r²SCAN+rVV10 run on amorphous Al2O3 surface bearing 7.2 OH groups per nm², reaction CHO2* + H* → H2 + CO2* at a full inhibitor layer of HCOOH (bound by HCOOH + OH* → CHO2* + H2O; 4.5 per nm²), supercell area of 1.11 nm² (remark: this method missed its lab check on layers' densities and losses; one patch of a glass that a learned potential made; the slab has a lower form) finished: largest barrier from a minimum on the path itself = 2.09 eV